{"formula": "cubic Hf6In2S", "sg": "Fm-3m", "xc": "HISS", "remark": "doubtful: the gap is so narrow that the bands may be inverted", "directional harmonic mean hole mass ⟨1/m_h*⟩⁻¹ [m₀]": 0.495}
{"formula": "SnTeS4", "sg": "C2/m", "case": "sheet, 1 layer", "xc": "SG4", "directional harmonic mean hole mass ⟨1/m_h*⟩⁻¹ [m₀]": 0.486}
{"formula": "monoclinic MgSb2F8", "sg": "C2/m", "xc": "PBEsol+D3(BJ)", "remark": "doubtful", "directional harmonic mean hole mass ⟨1/m_h*⟩⁻¹ [m₀]": 3.106}
{"formula": "triclinic CuAuB2S4", "sg": "P1", "xc": "DFT-r2SCAN", "directional harmonic mean hole mass ⟨1/m_h*⟩⁻¹ [m₀]": 1.167, "G_Hill [GPa]": 33.30, "Hill Young's modulus E_H [GPa]": 84.46, "energy relative to the composition-weighted average of CuBS2 and AuBS2 in their P21 forms [meV atom⁻¹]": 12.12, "Poisson's ratio from the Hill-averaged bulk and shear moduli": 0.268, "longitudinal sound velocity v_l (polycrystalline) [km s⁻¹]": 4.570}